When C28H18N6 [P-1] is calculated with r²SCAN+rVV10 shifted to the HSE06 gap, the RI at 589 nm is 1.41.